Calculated properties

According to LAK on r2SCAN geometries, heavily rhenium-doped β-Ga2O3 (C2/m) with dopants occupying 8.33% of the gallium sites (3.2×10²¹ atoms/cm³) (ordered neutral dopants, site CN = 6 (O neighbors), undoped-host lattice (r2SCAN), w/o SOC) (remark: not checked against measurements; dopant states pin the Fermi level, so the carrier count is an estimate) has a rhenium character of the conduction band edge of 10 % and a CBM exchange splitting ΔEex (minority − majority) of -0.026 eV.